DFT results

With ωB97M-V//r²SCAN+rVV10, we obtain for 1-octanethiol adsorbed on methyl-terminated amorphous SiO2 with residual OH (2.8 Si-CH3 and 1.4 OH per nm²), a model of SiOCH (2.90 nm² supercell) (remark: not checked against measurements; one patch of a glass that a learned potential made; the slab may have a lower form) a molecular adsorption energy (negative if bound) of -0.92 eV.
Calculations on MoO2Br2 adsorbed on Si(100)-(2×1), with one H on each dimer atom (1.18 nm² cell) with HSE06-D3(BJ)//r²SCAN+rVV10 (remark: not checked against measurements) yield a molecular adsorption energy (negative if bound) of -0.72 eV.
With optB88-vdW//r²SCAN+rVV10, we obtain for tetrakis(tert-butoxo)hafnium adsorbed on a full inhibitor layer of butanal (bound by butanal → C4H7O* + ½ H2; 4.0 per nm²), less one molecule per cell, on bare W(110) (1.48 nm² cell) (remark: not checked against measurements) a molecular adsorption energy (negative if bound) of -1.45 eV.
Calculations on tetrakis(dimethylamido)hafnium adsorbed on a full inhibitor layer of trimethoxy(propyl)silane (bound by Si(nPr)(OMe)3 + H* → SiC5H13O2* + CH4O; 2.3 per nm²), less one molecule per cell, on hydroxylated monoclinic ZrO2(-111), with 4.5 bridging OH per nm² (1.33 nm² cell) with ωB97M-V//r²SCAN+rVV10 (remark: not checked against measurements) yield a molecular adsorption energy (negative if bound) of -2.82 eV.
Calculations on (cyclopentadienyl)tris(dimethylamido)hafnium adsorbed on a full inhibitor layer of methanesulfonic acid (bound by MeSO3H + OH* → CH3SO3* + H2O; 4.2 per nm²), less one molecule per cell, on amorphous HfO2 with 6.7 OH/nm² (1.19 nm² supercell) with r²SCAN+rVV10 (remark: not checked against measurements; one patch of a glass that a learned potential made; the reference layer relaxed to a lower form) yield a molecular adsorption energy (negative if bound) of -0.92 eV.
Calculations on tetrakis(dimethylamido)hafnium adsorbed on TiN(111) ending in a complete oxygen layer at the would-be nitrogen sites, with every third O atom bonded to H (0.93 nm² supercell) with RPBE//r²SCAN+rVV10 (remark: not checked against measurements; a lower, reacted state exists) yield a molecular adsorption energy (negative if bound) of 0.26 eV.
Calculations on HfCl4 adsorbed on a full inhibitor layer of (dimethylamino)trimethylsilane (bound by SiMe3(NMe2) → SiC5H14N* + ½ H2; 1.9 per nm²) on clean ruthenium (0001) surface (1.57 nm² supercell) with optB88-vdW//r²SCAN+rVV10 (remark: not checked against measurements; it binds more strongly between the inhibitors) yield a molecular adsorption energy (negative if bound) of -0.51 eV.
Calculations on RuO4 adsorbed on amorphous Al2O3 with 7.2 F per nm² (1.11 nm² cell) with HSE06-D3(BJ)//r²SCAN+rVV10 (remark: not checked against measurements; one patch of a glass that a learned potential made; the slab has a lower form) yield a molecular adsorption energy (negative if bound) of -0.91 eV.
With rev-vdW-DF2//r²SCAN+rVV10, we obtain for MoO2Cl2 adsorbed on a full inhibitor layer of 3-hexyne (bound by hexyne → C6H9* + H*; 2.6 per nm²) on pristine C54-TiSi2(001) (1.57 nm² supercell) (remark: not checked against measurements; the slab has a lower form) a molecular adsorption energy (negative if bound) of -2.79 eV.
With r²SCAN+rVV10, we obtain for bis(tert-butylimido)bis(dimethylamido)molybdenum adsorbed on amorphous WO3 with an OH density of 4.1 nm⁻², as a model of native W oxide (1.46 nm² supercell) (remark: not checked against measurements; one patch of a glass that a learned potential made) a molecular adsorption energy (negative if bound) of -1.53 eV.
With optB88-vdW//r²SCAN+rVV10, we obtain for MoOF4 adsorbed on a full inhibitor layer of (dimethylamino)trimethylsilane (bound by SiMe3(NMe2) → SiC5H14N* + ½ H2; 2.0 per nm²) on clean molybdenum (110) surface (1.54 nm² supercell) (remark: not checked against measurements; the inhibitors move aside, over an unknown barrier) a molecular adsorption energy (negative if bound) of -3.16 eV.
Calculations on MoCl5 adsorbed on a full inhibitor layer of acetic acid (bound by AcOH → C2H3O2* + ½ H2; 7.2 per nm²) on bare Pt(111) (1.67 nm² cell) with optB88-vdW//r²SCAN+rVV10 (remark: not checked against measurements; the adsorbed precursor is ionized, so this holds only at about one per cell) yield a molecular adsorption energy (negative if bound) of -1.36 eV.
Calculations on bis(ethylcyclopentadienyl)ruthenium adsorbed on a full inhibitor layer of benzenethiol (bound by PhSH → C6H5S* + ½ H2; 5.4 per nm²) on clean copper (111) surface (1.48 nm² supercell) with r²SCAN+rVV10 (remark: not checked against measurements) yield a molecular adsorption energy (negative if bound) of -0.61 eV.
Calculations on RuO4 adsorbed on a full inhibitor layer of acetic acid (bound by AcOH + NH2* → C2H3O2* + NH3; 4.3 per nm²) on amorphous Si3N4 with 4.3 NH2 and 4.3 NH per nm² (1.16 nm² cell) with optB88-vdW//r²SCAN+rVV10 (remark: not checked against measurements; one patch of a glass that a learned potential made; the slab has a lower form) yield a molecular adsorption energy (negative if bound) of -0.72 eV.
With r²SCAN+rVV10, we obtain for HfCl4 adsorbed on a full inhibitor layer of 3-hexyne (bound by hexyne + H* → C6H11*; 2.8 per nm²), less one molecule per cell, on Cu2O(100) with 5.6 bridging OH per nm² (a model of copper's native oxide) (1.43 nm² cell) (remark: not checked against measurements; includes a rearrangement of the surface) a molecular adsorption energy (negative if bound) of -1.43 eV.
Calculations on bis(cyclopentadienyl)dimethylhafnium adsorbed on AlN(0001), with NH2 on three in four of the top Al atoms and NH3 on the rest (1.00 nm² cell) with rev-vdW-DF2//r²SCAN+rVV10 (remark: not checked against measurements; the polar slab has an unscreened field) yield a molecular adsorption energy (negative if bound) of -0.59 eV.
Calculations on HfI4 adsorbed on amorphous Ta2O5 with 4.7 OH/nm² (1.27 nm² supercell) with rev-vdW-DF2//r²SCAN+rVV10 (remark: not checked against measurements; includes a surface proton's move; one patch of a glass that a learned potential made; the slab has a lower form) yield a molecular adsorption energy (negative if bound) of -2.26 eV.